Computed values

compound; symmetry; case; theory; theoretical energy band gap [eV]
WLa₂O₆; Pmn2₁; -2.25% isotropic strain within the (001) plane; HISS; 5.09